{"formula": "alpha-GaN", "case": "In on the Ga site complexed with interstitial H (In_{Ga}–H_{i}), defect charge of +1", "xc": "r2SCAN", "Bader partial charge q on one nitrogen atom lying 0.6 Å from the defect center [e]": -1.60, "avg. Bader charge (2 Ga sites, 2.2 Å from defect center) [e]": 1.60, "Bader partial charge q on one gallium atom lying 2.3 Å from the defect center [e]": 1.61, "avg. Bader charge (3 N sites, 3.0 Å from defect center) [e]": -1.59, "Bader partial charge q on one nitrogen atom lying 3.1 Å from the defect center [e]": -1.62, "avg. Bader charge (3 N sites, 3.2 Å from defect center) [e]": -1.61}